Computed values

With a learned potential, on a structure that it relaxed and DFT didn't, we obtain for MnNb3N3 in Pm-3m (partner: MgO(001)) a work of adhesion to MgO(001) by a learned potential, on a structure that it relaxed and DFT didn't of 2.03 J/m² and a wetting ratio with MgO(001) by a learned potential, on a structure that it relaxed and DFT didn't of 0.56.